r2SCAN meta-GGA run on ordered AuTe0.5S1.5 (#9) (remark: without LO-TO splitting) finished: top optical phonon = 355 cm⁻¹
DFT (PBEsol) run on ordered Hg0.5Cd0.5Se (#8), under 4 GPa (remark: without LO-TO splitting) finished: top optical phonon = 208 cm⁻¹
HSE06 hybrid DFT run on AlB2-type YSi2 (remark: without LO-TO splitting) finished: top optical phonon = 419 cm⁻¹
HSE06+D3 run on ScI3 (#148) (remark: without LO-TO splitting) finished: top optical phonon = 261 cm⁻¹
HSE06 hybrid DFT run on AgHg2GaS4 (I-42m) (remark: without LO-TO splitting) finished: top optical phonon = 335 cm⁻¹
DFT (PBEsol) run on PtSO4 (#82) (remark: without LO-TO splitting) finished: top optical phonon = 1046 cm⁻¹
Stillinger-Weber (force field) run on Cd2HgSeTe2 (Cm) (remark: without LO-TO splitting) finished: top optical phonon = 233 cm⁻¹
DFT (PBEsol) run on InAl2As3 (#44), (001) in-plane biaxial strain of -3.6%, no out-of-plane cell relaxation (remark: without LO-TO splitting) finished: top optical phonon = 389 cm⁻¹